Within r2SCAN, a calcium dopant on an aluminum site (CaAl) in Ni2Al3 (space group #164) (most favorable crystallographically distinct site) is found to have a Bader charge on Ca of 1.20 e, an atomic magnetic moment of calcium of 0 μ_B, a defect relaxation volume of 13.6 Å^3, a shortest Ca-Ni interatomic distance of 2.49 Å and a shortest Ca-Al interatomic distance of 2.87 Å.

Ca on Zr's site next to Si on Zr's site in monoclinic ZrO2 (space group P21/c) (charge -2, atom: Ca with 7 O at 2.20 to 2.43 Å, part of the defect) was studied in r2SCAN, where its ground-state partial charge on calcium from Bader analysis equals 1.58 e.